Computed values

Task: estimate the LC-ωPBE-D3(BJ)/SMD//B3LYP-D4 result for the reaction Si(NH2)(OSiH3)3 + H3PO4 → Si(NH2)(OSiH3)2(OP(O)(OH)2) + SiH3(OH) in aqueous solution (undissociated species, c = 1 mol/L, pure H2O as implicit solvent only) (remark: checked against only a few measurements).
Answer: Gibbs free energy change for the reaction at 25 °C -4.0 kJ/mol